Computed values

r2SCAN+rVV10 run on H-terminated Si(001)-(2×1) with nonrebonded SB steps, reaction SiHCl3(g) + H* → SiHCl2* + HCl(g) (exchange with a surface group; the two bonds swap partners) at a surface Si atom at a step's edge, periodic surface cell, 4.73 nm² finished: TS distance between the two Si atoms that become bonded = 2.61 Å, d(Cl–H) at the TS (bond formed) = 1.79 Å, TS bond length of the Si–Cl bond that is cleaved = 2.78 Å, TS bond length of the Si–H bond that is cleaved = 1.78 Å, lower bound on the imaginary frequency of the transition state = 674 cm^-1